Computed values

| compound | symmetry | theory | remark | E_f [eV/atom] |
|---|---|---|---|---|
| BaMgAu2 | R-3m, rhombohedral | r²SCAN | - | -0.7 |
| MgPt3O8 | R-3m | BEEF-vdW | - | -0.8 |
| CsRbNa2S2 | P4mm | WC | - | -1.3 |
| Mg2Cu3Si | R-3m, rhombohedral | r²SCAN | - | -0.2 |
| Ba2AgO2I | R-3m, rhombohedral | optPBE-vdW | - | -2.1 |
| CaLiYIn | F-43m, cubic | r²SCAN | - | -0.4 |
| MgBeHg2S4 | I-42m, tetragonal | r²SCAN | - | -0.8 |
| MgSiF6 | Fm-3m, cubic | PET-MAD-S 1.6 (machine-learned potential) | - | -3.6 |
| HfZrGe2As2 | P4mm | OFR2 | - | -0.8 |
| half-Heusler ScAuSn | F-43m, cubic | MS2 | - | -0.9 |
| Pb2CGe | P63mc, hexagonal | DFT-LDA | - | 1.0 |
| TiP-type HfP | - | DFT-LDA | - | -1.4 |
| TaZnGe2 | P4/nmm, tetragonal | GGA-PBEsol | - | -0.1 |
| MgLi4P2 | P42/mnm | GGA-PBEsol | - | -0.6 |
| GeSi3 | I-42d, tetragonal | LAK | - | 0.0 |
| Pd2Ni4AgAuSn4 | Immm | GGA-PBEsol | - | -0.2 |
| CaZn4Si3 | P4/mmm | r²SCAN | - | -0.2 |
| BaMg2P2 | P-3m1, trigonal | GGA-PBEsol | - | -1.0 |
| Zr8AsP3 | I4mm, tetragonal | DFT-LDA | doubtful: it includes the strain energy of another functional's geometry | -1.1 |
| YPdGe2 | R-3m, rhombohedral | vdW-DF3-opt1 | - | -0.8 |
| MgAt2 | P42/nmc, tetragonal | optB86b-vdW | - | -1.0 |
| Ga5PAs2Sb2 | Imm2 | HSE | - | -0.3 |
| Ca6CuAu2Bi3 | Immm | PET-OMat-S (machine-learned potential) | - | -0.7 |
| NaAg5Po2F2 | I4/mmm | r²SCAN | - | -0.6 |
| Zr2GeN | P63/mmc | r2SCAN+SOC | - | -1.3 |
| RbK2P | Fm-3m, cubic | MACE-MPA-0 (machine-learned potential) | - | -0.1 |
| TiNbGe | Pmmn, orthorhombic | HSE | doubtful: it includes the strain energy of another functional's geometry | -0.6 |
| Be3Cd3Se2Te4 | P3m1 | HSE | - | -0.5 |
| HgZn3Se2Te2 | Pm, monoclinic | PET-OMat-S (machine-learned potential) | - | -0.5 |
| MgPd2Zn | Cmmm | r2SCAN+SOC | - | -0.7 |
| InAlBAs3 | P3m1, trigonal | MACE-MPA-0 (machine-learned potential) | - | 0.0 |
| ZnWF6 | R-3 | r2SCAN+rVV10 | - | -2.5 |